Computed values

Within PBEsol, lanthanum lead sulfide (La2PbS4) [I-42d] ((110) in-plane biaxial strain of -2.4%, no out-of-plane cell relaxation) (remark: doubtful) is found to have a mean electron effective mass of 0.48 electron masses.

Within PBEsol, a 2D sheet of SnGePCl (+1.5% equibiaxial in-plane strain) (remark: doubtful: the k-points may have missed a band edge, or a crossing of bands) is found to have a mean electron effective mass of 0.55 electron masses.

GeSi2O6 [C2] ((001) in-plane biaxial strain of -4.5%, no out-of-plane cell relaxation) was studied in PBE+D3, where its mean electron effective mass equals 0.51 electron masses.

Within PBE, YAlO3 [R32] is found to have a mean electron effective mass of 0.48 electron masses.

Within r2SCAN, yttrium scandium gallium nitride (YSc2GaN4) [C2/m] (-3.6% strain applied along the [001] axis) is found to have a mean electron effective mass of 0.28 electron masses.

SrHfS3 [Pm-3m] was studied in PBEsol, where its mean electron effective mass equals 0.21 electron masses.

ordered BaHf0.25Zr0.25Ti0.5O3 [I4/mmm] (ε_biax = +0.5% in the (001) plane) was studied in PBEsol, where its mean electron effective mass equals 0.60 electron masses.

Within r2SCAN, ordered Ga0.5Sc0.5N [Cm] is found to have a mean electron effective mass of 0.36 electron masses.

Within PBE+U+D3, AuCu3OS [R3m] (remark: doubtful: it relaxed to a cell whose proportions differ from the given one's by over 8%) is found to have a mean electron effective mass of 0.58 electron masses.

Within rVV10, ordered Ge0.125Si0.875C [P3m1] (+1% strain applied along the [0001] axis) is found to have a mean electron effective mass of 0.37 electron masses.

PbCdSSe [P3m1] (+0.5% strain applied along the [11-20] axis) was studied in SCAN (remark: doubtful), where its mean electron effective mass equals 0.28 electron masses.

Within PBE+D3, Si5GeN8 [Pm] (remark: doubtful) is found to have a mean electron effective mass of 0.53 electron masses.

ordered In0.5Ga0.5S [P63mc] was studied in rVV10, where its mean electron effective mass equals 0.12 electron masses.

Within PBEsol, bismuth indium oxide (BiIn3O6) [R3] ((0001) in-plane biaxial strain of +2%, no out-of-plane cell relaxation) is found to have a mean electron effective mass of 0.86 electron masses.

A sheet of MnI2 was studied in PBEsol (remark: doubtful), where its mean electron effective mass equals 0.93 electron masses.

Within PBE, lanthanum yttrium gallium oxide (LaY2GaO6) [P3m1] is found to have a mean electron effective mass of 0.65 electron masses.

defect chalcopyrite HgGa2Se4 [I-4] (-3% biaxial strain in the (110) plane) was studied in r2SCAN, where its mean electron effective mass equals 0.14 electron masses.

ZrSnS3Se [P3m1] (-1.5% uniaxial strain along [1-100]) was studied in vdW-DF (remark: doubtful), where its mean electron effective mass equals 0.45 electron masses.

Within r2SCAN, CsNiCl3-type CsCdBr3 is found to have a mean electron effective mass of 0.36 electron masses.

Within r2SCAN, ordered In0.25Ga0.375Al0.375N [Pm] is found to have a mean electron effective mass of 0.21 electron masses.

Within r2SCAN, indium gallium oxide (InGaO3) [Cm] (+0.8% strain applied along the [001] axis) is found to have a mean electron effective mass of 0.21 electron masses.

Within PBE, tantalum niobium oxide (TaNbO5) [P2/m] (ε_biax = +1.5% in the (001) plane) is found to have a mean electron effective mass of 1.30 electron masses.

Within rSCAN, In2SiO5 [Pnma] is found to have a mean electron effective mass of 0.32 electron masses.

19H-SiC [P3m1] (ε_biax = +2.4% in the (0001) plane) was studied in PBE, where its mean electron effective mass equals 0.40 electron masses. In the lab, unstrained SiC (phase not stated) shows an electron mass of 0.6 m_e.